Calculated properties

r2SCAN-D4/SMD//B3LYP-D4 predicts that the wet-etch step in which aqueous F⁻ breaks the Si-O bond of the SiO2 cluster model Si(OH)F2-OSiH3 (3 extra explicit H2O, [etchant] = 1 M, associative alternative to the lowest pathway found) (remark: this method missed its lab check; rough, as a constrained structure stands in for a saddle) has a Gibbs energy barrier at 25 °C (largest rise from the reactants or any minimum reached first) of 58.6 kJ/mol.
PBE0-D3(BJ)/SMD//B3LYP-D4 predicts that the aqueous cleavage of the Si-H bond of Si-H at a corner of a ten-atom cage cut from silicon and capped with H, as on a (111) face (a cluster model of silicon) by F⁻ (3 further explicit waters, etchant at 1 mol/L, an alternative to the lowest path found, associative path) (remark: this method missed its lab check) has a Gibbs energy barrier at 25 °C (largest rise from the reactants or any minimum reached first) of 146.1 kJ/mol.
LC-ωPBE-D3(BJ)/SMD//B3LYP-D4 predicts that the aqueous cleavage of the Si-N bond of Si(NHSiH3)2F-NHSiH3 (a cluster model of silicon nitride) by H2O2 (keeping its O-O bond) (microsolvated by 3 extra waters, 1 mol/L etchant, associative route) (remark: this method missed its lab check; ωB97M-V's Si-N barriers are far below those from measured etch rates) has a Gibbs energy barrier at 25 °C (largest rise from the reactants or any minimum reached first) of 71.8 kJ/mol and a log10 of the Eyring rate per bond in s⁻¹ (25 °C, 1 mol/L of etchant) of 0.2.
PBE0-D3(BJ)/SMD//B3LYP-D4 predicts that the rupture of the Si–N linkage of Si(NH2)(OH)2–NH2 (a molecular model of silicon nitride) by HF and H3O⁺ acting together in water (microsolvated by 3 additional H2O, c(preassociated etchant) = 1 mol/L, competing associative path, not the lowest path found) (remark: this method missed its lab check; ωB97M-V's Si-N barriers are far below those from measured etch rates) has a Gibbs energy barrier at 25 °C (largest rise from the reactants or any minimum reached first) of 48.4 kJ/mol.
PBE0-D3(BJ)/SMD//B3LYP-D4 predicts that the H3PO4-promoted aqueous-phase hydrolysis of the Ge-Si linkage in the Ge(SiH3)(OH)2-SiH3 cluster representing SiGe (with 3 extra explicit water molecules and 1 M etchant, via a direct route with no adduct, other than the lowest route identified) (remark: this method missed its lab check; ωB97M-V's barriers for Ge and SiGe are far above those from measured etch rates) has a Gibbs energy barrier at 25 °C (largest rise from the reactants or any minimum reached first) of 166.9 kJ/mol.
PBE0-D3(BJ)/SMD//B3LYP-D4 predicts that the aqueous cleavage of the Si-Si bond of SiH2(OH)-Si(SiH3)2GeH3 (a cluster model of SiGe) by HF2⁻ (3 further explicit waters, etchant at 1 mol/L, an alternative to the lowest path found, associative path) (remark: this method missed its lab check; rough, as a constrained structure stands in for a saddle) has a Gibbs energy barrier at 25 °C (largest rise from the reactants or any minimum reached first) of 83.4 kJ/mol.
PBE0-D3(BJ)/SMD//B3LYP-D4 gives the aqueous cleavage of the Si-O bond of Si(OSi(OH)3)F2-OSi(OH)3 (a cluster model of SiO2) by F⁻ (3 extra explicit H2O, [etchant] = 1 M, associative alternative to the lowest pathway found) (remark: this method missed its lab check) a Gibbs energy barrier at 25 °C (largest rise from the reactants or any minimum reached first) of 62.7 kJ/mol.
PBE0-D3(BJ)/SMD//B3LYP-D4 predicts that the wet-etch step in which aqueous F⁻ breaks the Si-N bond of the SiCN cluster model Si(OH)3-NHSi(CH3)3 (microsolvated by 3 extra waters, 1 mol/L etchant, associative route) (remark: this method missed its lab check; ωB97M-V's Si-N barriers are far below those from measured etch rates) has a Gibbs energy barrier at 25 °C (largest rise from the reactants or any minimum reached first) of 66.5 kJ/mol and a log10 of the Eyring rate per bond in s⁻¹ (25 °C, 1 mol/L of etchant) of 1.1.
LC-ωPBE-D3(BJ)/SMD//B3LYP-D4 gives Si–O bond cleavage in Si(OH)3-OSi(OSiH3)3 (a cluster model of SiO2) by HF in aqueous solution (microsolvated by 3 extra waters, 1 mol/L etchant, associative route) (remark: this method missed its lab check) a Gibbs energy barrier at 25 °C (largest rise from the reactants or any minimum reached first) of 63.4 kJ/mol and a log10 of the Eyring rate per bond in s⁻¹ (25 °C, 1 mol/L of etchant) of 1.7.
ωB97M-V/C-PCM//B3LYP-D4 gives aqueous silicon–silicon bond oxidation in the SiH2(OH)–SiH(SiH3)2 cluster model of Si with peracetic acid as the oxidizer (reactants plus 3 explicit H2O, etchant conc. 1 M, multistep oxidative route) (remark: this method missed its lab check) a Gibbs energy barrier at 25 °C (largest rise from the reactants or any minimum reached first) of 89.3 kJ/mol and a log10 of the Eyring rate per bond in s⁻¹ (25 °C, 1 mol/L of etchant) of -2.9.
ωB97M-V/C-PCM//B3LYP-D4 predicts that the aqueous cleavage of the Mo-O bond of MoO2(OH)-OMoO2OH (a cluster model of MoO3) by H3PO4 (3 further explicit waters, etchant at 1 mol/L, a path on which the metal first binds the new group) (remark: this method missed its lab check; the metal has fewer neighbors than in many solids, so may react far more easily than its film; the metal may hold too few waters; ωB97M-V's barriers on metals are below measured ones; forms with a further bridge, which can be much lower, were left out) has a Gibbs energy barrier at 25 °C (largest rise from the reactants or any minimum reached first) of 27.2 kJ/mol and a log10 of the Eyring rate per bond in s⁻¹ (25 °C, 1 mol/L of etchant) of 8.0.
PBE0-D3(BJ)/SMD//B3LYP-D4 gives the aqueous cleavage of the Si-N bond of Si(SiH3)(NH2)2-NHSiH3 (a cluster model of silicon-rich nitride) by HF (microsolvated by 3 extra waters, 1 mol/L etchant, associative route) (remark: this method missed its lab check; probably overstates the barrier, as another protonated group would leave first; ωB97M-V's Si-N barriers are far below those from measured etch rates) a Gibbs energy barrier at 25 °C (largest rise from the reactants or any minimum reached first) of 72.2 kJ/mol and a log10 of the Eyring rate per bond in s⁻¹ (25 °C, 1 mol/L of etchant) of 0.1.